Calculated properties

1. Sb2Se3S (#8): r2SCAN+D3(BJ) D_calc 5.174 g/cc, average nearest-neighbor distance 2.465 angstrom, lattice parameter a 11.08 angstrom, cell length b 3.997 angstrom, cell parameter along the c axis 7.887 angstrom, ∠(a, c) of the conventional cell 109.7 deg